* bare CoSi2(111) slab whose topmost trilayer is Si–Co–Si, surface Si atom (bonded to 3 Co and 3 Si, and to C of the adsorbate; level with the adsorbate-free surface's top heavy atom) beside reacted ZnMe2 (split into CH3Zn (on Co) and CH3 (on Si)), adsorbed at a surface density of 0.91 × 10¹⁴ per cm²: r²SCAN+rVV10 (remark: other products may be lower) length of the shortest silicon–cobalt bond 2.32 angstrom, longest Si–Co bond length 2.33 angstrom, smallest bonded Si–Si distance 2.59 angstrom, longest Si–Si bond length 2.60 angstrom, Si–C bond length to the adsorbate 1.89 angstrom